Simulation summary

1. Dy2HfO5 [P-1]: r²SCAN (remark: 4f moments left out) magnetic moment per atom 0.00 μ_B/atom
2. Ti2MoHg [Fm-3m]: r²SCAN magnetic moment per atom 0.00 μ_B/atom
3. monoclinic TiTe3 (titanium tritelluride) [P2_1/m]: r2SCAN+rVV10 magnetic moment per atom 0.00 μ_B/atom
4. tetragonal VGa [P4/mmm]: r²SCAN magnetic moment per atom 0.00 μ_B/atom